Computed values

| Crystal | Symmetry | Theory | Static dielectric constant κ | measured |
|---|---|---|---|---|
| sodium ditungstate (Na2W2O7) | Cmce, #64 | r2SCAN | 8.6 | static permittivity 8.1 (ceramic, microwave frequency) |
| MgAl2Ti3O10 | Amm2, #38 | HSE06 | 18.6 | - |